Computed values

MgCdZnSe3 [P3m1], (11-20) surface, 8.3 Å film / r2SCAN / VBM depth below vacuum: 6.13 eV
TaWS$_{3}$Se [#6] / HSE06+D3(BJ) / mean density of states in a window of roughly ±0.4 eV centred on E$_{F}$: 0.306 states/eV per atom
rhombohedral CoPtNiSi3 [R3m], point defect Pt_Ni^{×}, 24-atom cell, from the pure elements / PBEsol / energy of formation: 0.07 eV
Sc$_{2}$Ni$_{2}$Pd$_{2}$ZnCd [#115] / PBEsol / V/N: 15.1 Å³/atom
Y$_{3}$PS$_{2}$ [#164] / SevenNet-l3i5 (machine-learned potential) / heat of formation: -1.92 eV/atom
Ag$_{6}$Al [#12], point defect Pt$_\text{Ag}$ (next to 11 Ag and 1 Al), 1 in every 24 substituted / PBEsol / mean density of states in a window of roughly ±0.4 eV centred on E$_{F}$: 0.286 states/eV per atom
CrCl$_{3}$, 2D sheet / HSE06 / VBM depth below vacuum: 8.53 eV
MgLaRu2Ge2 [P4mm], Cu substituting for Ru, 1 in 8 / r2SCAN+rVV10 / substitutional energy: 1.23 eV
Hf$_{4}$CuAg$_{3}$Ge$_{8}$ [#121] / r2SCAN / heat of formation: -0.30 eV/atom
AgCu$_{3}$ [#123], (110) face, 5.7 Å thick / HSE12 (remark: doubtful: it includes the strain energy of another functional's geometry) / surface energy γ: 1.17 J/m2
monoclinic WTiMo2Se8 [Cm], N_Se (site 4 of 8), 1 in 16 / r2SCAN+D3(BJ) (remark: doubtful: the cells may differ in a second way, such as a distortion that only some of them made, so their differences needn't come from the stated change) / mean density of states in a window of roughly ±0.4 eV centred on E$_{F}$: 0.267 states/eV per atom
MgCdSe$_{2}$ [#115], point defect Bi$_\text{Se}$, 1 in every 16 substituted / PBEsol / total magnetic moment per cell: 1 μB / maximum local spin moment: 0.251 μB
Hf$_{4}$VS$_{8}$Se$_{2}$ [#8], 2D sheet, 2 monolayers / r2SCAN+D3(BJ) / net magnetization: 0.07 μB/atom
CuAlTe2 [I-42d], Mn substituting for Cu, 1 in 8 / PBEsol / total magnetic moment per cell: 4.07 μB / maximum local spin moment: 3.695 μB
Ca2SnO4 [Pbam], Ag substituting for Ca, 1 in 8 / PET-OMat-S (machine-learned potential) / substitutional energy: 6.47 eV
ScMoO2 [R-3m], (11-20) surface, 7.6 Å film / r2SCAN+rVV10 / surface energy γ: 0.76 J/m2
WPd$_{12}$Sn$_{3}$ [#123], point defect V$_\text{Pd}^{×}$ (site 3 of 5), supercell size: 32 atoms / PBEsol / mean density of states in a window of roughly ±0.4 eV centred on E$_{F}$: 0.518 states/eV per atom
TiMoS$_{4}$ [#187] / rev-vdW-DF2 / mean density of states in a window of roughly ±0.4 eV centred on E$_{F}$: 0.277 states/eV per atom
Mg4IrPtAl2 [P-6m2], Zn substituting for Pt, 1 in 4 / HSE12 (remark: doubtful) / mean density of states in a window of roughly ±0.4 eV centred on E$_{F}$: 0.256 states/eV per atom
TiPdSi$_{2}$ [#123] / PET-MAD-S 1.6 (machine-learned potential) / polycrystalline shear modulus in the Voigt-Reuss-Hill approximation: 57.42 GPa / polycrystalline Young's modulus (Hill): 151.9 GPa / Poisson's ratio ν$_{H}$ in the Hill approximation: 0.323
ilmenite-type ZnGeO$_{3}$ [#148], point defect Rh$_\text{Ge}$, 1 in every 8 substituted / PBEsol / total magnetic moment per cell: 1 μB / maximum local spin moment: 0.479 μB
Mg$_{2}$RhAl$_{3}$ [#166], point defect Ru$_\text{Rh}$, 1 in every 4 substituted / r2SCAN / unit-cell edge length a: 5.274 Å / c lattice constant: 12.43 Å / ⟨d⟩ from the doped site to its 6 NNs: 2.566 Å / volume change per atom: -0.057 %
HfAt$_{4}$ [#2], point defect V$_\text{Hf}^{×}$, in the hafnium-rich limit, using a cell of 30 atoms / r2SCAN+D3(BJ) / energy of formation: 4.49 eV
Al4PAsBiSb [Pm] / r2SCAN / average nearest-neighbor distance around P (CN = 4): 2.470 Å
La2CoPdC [P4/mmm], neutral La vacancy, 30-atom cell, from the pure elements / HSE06 (remark: doubtful: it includes the strain energy of another functional's geometry) / energy of formation: 2.87 eV
CaSnF$_{6}$ [#225], (001) face, 4.2 Å thick / WC (remark: doubtful: it includes the strain energy of another functional's geometry) / surface energy γ: 0.43 J/m2
Mg3Y3RhAgZn [P-6] / r2SCAN / V/N: 22.3 Å³/atom
CsRb3Li2Sb2 [Pm] / LDA (remark: doubtful: it includes the strain energy of another functional's geometry) / heat of formation: -0.50 eV/atom
Co$_{2}$GaGe$_{2}$ [#164], (0001) face, 18.9 Å thick / PBEsol / mean density of states in a window of roughly ±0.2 eV centred on E$_{F}$: 0.393 states/eV per atom
KNi2TeSe [Cmcm] / MS1 (remark: doubtful: it includes the strain energy of another functional's geometry) / heat of formation: -0.44 eV/atom
WPt$_{9}$Cu$_{2}$ [#123] / r2SCAN+SOC / mean density of states in a window of roughly ±0.4 eV centred on E$_{F}$: 0.846 states/eV per atom
V$_{2}$HfTa$_{2}$C$_{5}$ [#160], point defect Vac$_\text{V}^{×}$ (site 1 of 2), supercell size: 40 atoms / r2SCAN-L / mean density of states in a window of roughly ±0.4 eV centred on E$_{F}$: 0.350 states/eV per atom